Computed values

r2SCAN run on theta-Al2O3, complex of an oxygen vacancy and chlorine replacing oxygen, ground-state configuration along the migration path (remark: not checked against measurements) finished: lowest principal value of the defect elastic dipole, q = +3, Fermi energy at the valence-band maximum (expansion positive) = 5.7 eV, middle eigenvalue of the elastic dipole tensor, charge state +3, E_F at the valence band maximum (positive for lattice expansion) = 12.8 eV, highest principal component of the elastic dipole tensor, P_max (charge state +3, Fermi level at the valence band maximum, positive for expansion of the host) = 29.8 eV